Computed values

Formula; System; Theory; Remark; Result
Ga2O3 glass; reaction Ga-O + NH3 → Ga-NH2 + H-O of one molecule with one Ga-O bond, at one 1.78 Å bond picked for a low transition state, with the attacked Ga bonded to 4 O, and the leaving O to 2 Ga at an angle of 140° to the bond, with the molecule beside it, before it reacts; r²SCAN+rVV10; "a learned potential made the glass; other bonds change too"; "Bader charge of the attacked Ga 1.94 e; Bader charge of the leaving O -1.32 e; Bader charge of the molecule's N -1.33 e; Bader charge of the transferred H 0.47 e"
InGaZnO4 glass; reaction Ga-O + H2O → Ga-OH + H-O of one molecule with one Ga-O bond, at one 1.84 Å bond picked as typical, with the attacked Ga bonded to 4 O, and the leaving O to 2 Ga and 1 Zn at angles of 118° and 122° to the bond, with the molecule beside it, before it reacts; r²SCAN+rVV10; "a learned potential made the glass; other bonds change too"; "Bader charge of the attacked Ga 1.84 e; Bader charge of the leaving O -1.30 e; Bader charge of the molecule's O -1.31 e; Bader charge of the transferred H 0.64 e"